Calculations on IrIn5 (#51) with r²SCAN yield an Ir 5d PDOS at EF (states/eV/Ir atom) of 0.35, an In 5s PDOS at EF (states/eV/In atom) of 0.079 and an In 5p PDOS at EF (states/eV/In atom) of 0.23.
With r²SCAN, we obtain for ScMg5 (P4/mmm) a Sc 3d PDOS at EF (states/eV/Sc atom) of 1.20.
Calculations on SrPd5Te2 (#71) with r²SCAN yield a Sr 4d PDOS at EF (states/eV/Sr atom) of 0.37, a Pd 4d PDOS at EF (states/eV/Pd atom) of 0.43, a Te 5s PDOS at EF (states/eV/Te atom) of 0.046 and a Te 5p PDOS at EF (states/eV/Te atom) of 0.54.
Calculations on La6RuSn2 (#189) with r²SCAN yield a La 5d PDOS at EF (states/eV/La atom) of 1.15, a La 4f PDOS at EF (states/eV/La atom) of 0.12, a Ru 4d PDOS at EF (states/eV/Ru atom) of 0.73, a Sn 5s PDOS at EF (states/eV/Sn atom) of 0.024 and a Sn 5p PDOS at EF (states/eV/Sn atom) of 0.22.
Calculations on Y3SbTe2 (#71) with r²SCAN+rVV10 yield an Y 4d PDOS at EF (states/eV/Y atom) of 0.79, a Sb 5s PDOS at EF (states/eV/Sb atom) of 0.005, a Sb 5p PDOS at EF (states/eV/Sb atom) of 0.083, a Te 5s PDOS at EF (states/eV/Te atom) of 0.007 and a Te 5p PDOS at EF (states/eV/Te atom) of 0.076.
With r²SCAN, we obtain for Zr4NiIr (I422) a Zr 4d PDOS at EF (states/eV/Zr atom) of 1.30, a Ni 3d PDOS at EF (states/eV/Ni atom) of 0.54 and an Ir 5d PDOS at EF (states/eV/Ir atom) of 0.40.
Calculations on Ba3Au3O (C2/m) with r²SCAN yield a Ba 5d PDOS at EF (states/eV/Ba atom) of 0.73, an Au 5d PDOS at EF (states/eV/Au atom) of 0.038 and an O 2p PDOS at EF (states/eV/O atom) of 0.082.
With r²SCAN, we obtain for MgIrPtB (#38) an Ir 5d PDOS at EF (states/eV/Ir atom) of 0.20, a Pt 5d PDOS at EF (states/eV/Pt atom) of 0.19 and a B 2p PDOS at EF (states/eV/B atom) of 0.16.
Calculations on Pd15Bi4Sb (P4/mmm) with r²SCAN yield a Pd 4d PDOS at EF (states/eV/Pd atom) of 0.71, a Bi 6s PDOS at EF (states/eV/Bi atom) of 0.058, a Bi 6p PDOS at EF (states/eV/Bi atom) of 1.13, a Sb 5s PDOS at EF (states/eV/Sb atom) of 0.050 and a Sb 5p PDOS at EF (states/eV/Sb atom) of 0.98.
With r²SCAN, we obtain for ScPtGaAl (#36) a Sc 3d PDOS at EF (states/eV/Sc atom) of 0.63, a Pt 5d PDOS at EF (states/eV/Pt atom) of 0.14, a Ga 4s PDOS at EF (states/eV/Ga atom) of 0.017, a Ga 4p PDOS at EF (states/eV/Ga atom) of 0.22 and an Al 3p PDOS at EF (states/eV/Al atom) of 0.22.
Calculations on TaWFe4 (#216) with r²SCAN yield a Ta 5d PDOS at EF (states/eV/Ta atom) of 0.47, a W 5d PDOS at EF (states/eV/W atom) of 0.52 and a Fe 3d PDOS at EF (states/eV/Fe atom) of 0.44.
Calculations on Rb2MnU2S6 (#12) with r²SCAN+rVV10 yield a Mn 3d PDOS at EF (states/eV/Mn atom) of 0.009, a U 6d PDOS at EF (states/eV/U atom) of 0.059, a U 5f PDOS at EF (states/eV/U atom) of 0.89 and a S 3p PDOS at EF (states/eV/S atom) of 0.036.
Calculations on Ba3Nb4O12 (#229) with r²SCAN yield a Ba 5d PDOS at EF (states/eV/Ba atom) of 0.025, a Nb 4d PDOS at EF (states/eV/Nb atom) of 0.79 and an O 2p PDOS at EF (states/eV/O atom) of 0.034.
Calculations on MgWB4 (#191) with r²SCAN yield a W 5d PDOS at EF (states/eV/W atom) of 0.40 and a B 2p PDOS at EF (states/eV/B atom) of 0.083.
With r²SCAN+rVV10, we obtain for Cs3ThNp2Se6 (#12) a Th 6d PDOS at EF (states/eV/Th atom) of 0.76, a Th 5f PDOS at EF (states/eV/Th atom) of 0.25, a Np 6d PDOS at EF (states/eV/Np atom) of 0.73, a Np 5f PDOS at EF (states/eV/Np atom) of 0.21 and a Se 4p PDOS at EF (states/eV/Se atom) of 0.049.
With r²SCAN, we obtain for Y4GaS3 (#139) an Y 4d PDOS at EF (states/eV/Y atom) of 0.36, a Ga 4s PDOS at EF (states/eV/Ga atom) of 0.002, a Ga 4p PDOS at EF (states/eV/Ga atom) of 0.19 and a S 3p PDOS at EF (states/eV/S atom) of 0.042.
Calculations on Y2PdZn5 (#63) with r²SCAN yield an Y 4d PDOS at EF (states/eV/Y atom) of 0.85, a Pd 4d PDOS at EF (states/eV/Pd atom) of 0.14 and a Zn 3d PDOS at EF (states/eV/Zn atom) of 0.008.
With r²SCAN, we obtain for CrNiPd3 (#15) a Cr 3d PDOS at EF (states/eV/Cr atom) of 1.27, a Ni 3d PDOS at EF (states/eV/Ni atom) of 1.26 and a Pd 4d PDOS at EF (states/eV/Pd atom) of 0.70.
Calculations on CaNi5In (#166) with r²SCAN yield a Ca 3d PDOS at EF (states/eV/Ca atom) of 0.15, a Ni 3d PDOS at EF (states/eV/Ni atom) of 0.69, an In 5s PDOS at EF (states/eV/In atom) of 0.068 and an In 5p PDOS at EF (states/eV/In atom) of 0.28.
With r²SCAN, we obtain for La2MgNi16 (#160) a La 5d PDOS at EF (states/eV/La atom) of 0.26, a La 4f PDOS at EF (states/eV/La atom) of 0.044 and a Ni 3d PDOS at EF (states/eV/Ni atom) of 1.07.
With r²SCAN, we obtain for Zr2SnSb2 (#127) a Zr 4d PDOS at EF (states/eV/Zr atom) of 0.66, a Sn 5s PDOS at EF (states/eV/Sn atom) of 0.010, a Sn 5p PDOS at EF (states/eV/Sn atom) of 0.55, a Sb 5s PDOS at EF (states/eV/Sb atom) of 0.047 and a Sb 5p PDOS at EF (states/eV/Sb atom) of 0.20.
With r²SCAN, we obtain for TiTa2VC4 (#10) a Ti 3d PDOS at EF (states/eV/Ti atom) of 0.37, a Ta 5d PDOS at EF (states/eV/Ta atom) of 0.27, a V 3d PDOS at EF (states/eV/V atom) of 0.95 and a C 2p PDOS at EF (states/eV/C atom) of 0.13.
With r²SCAN, we obtain for Ni5Si2P3 (Pbca) a Ni 3d PDOS at EF (states/eV/Ni atom) of 0.31, a Si 3p PDOS at EF (states/eV/Si atom) of 0.23 and a P 3p PDOS at EF (states/eV/P atom) of 0.20.
Calculations on SrRu4Sn6 (#121) with r²SCAN yield a Sr 4d PDOS at EF (states/eV/Sr atom) of 0.35, a Ru 4d PDOS at EF (states/eV/Ru atom) of 0.88, a Sn 5s PDOS at EF (states/eV/Sn atom) of 0.025 and a Sn 5p PDOS at EF (states/eV/Sn atom) of 0.29.